HfTi3Ga2 [Pmc21], (110) surface, 9.5 Å film by PET-OMAD-S (machine-learned potential) -> surface energy σ 2.1 J/m^2
Ba$_{4}$In$_{2}$O [No. 11], neutral In on the Ba site (site 1 of 3), 28-atom simulation cell by r2SCAN+D3(BJ) -> density of electronic states g(E) within roughly 0.4 eV on either side of the Fermi level 0.685 states/eV per atom
AuCuIn, (001) slab, roughly 14 angstroms thick, using the ordered phase's crystallographic axes, outermost indium atoms replaced by aluminum by HISS -> computed energy band gap 0.0 eV
lead metastannate [No. 161] by MACE-MPA-0 (machine-learned potential) -> bulk modulus 110 GPa